Compound  Space group  Method  Electronic density of states near the Fermi level (within about 0.4 eV) [states/eV per atom]  DOS spin polarization near E$_F$ [%]  Maximum zone-centre phonon frequency ω$_{max}$ of the modelled cell [cm-1]  Maximum site-projected spin moment [Bohr magnetons]
V-Al-Zn compound V$_2$AlZn$_5$  C222, no. 21  DFT-r2SCAN  0.372  -69.43  293.8  2.195